Simulation summary

| formula | space group | system | theory | remark | result |
|---|---|---|---|---|---|
| TaW₂Mo₂ | R3̄m | - | HISS | - | density of states N(E) averaged over approximately E_F ± 0.2 eV 0.323 states/eV per atom |
| TiMnSb | P4/nmm | - | GAM | without LO-TO splitting | highest-frequency Γ mode without LO–TO splitting 315 cm⁻¹ |
| Cs2AgF4 | I4/mmm | - | DFT-HSE06 | - | density of states N(E) averaged over approximately E_F ± 0.2 eV 0.378 states/eV per atom |
| CaLa2Zn | P4/mmm | neutral La-on-Ca antisite, 32-atom cell, from the pure elements | r²SCAN+D3(BJ) | - | E_f 0.1 eV |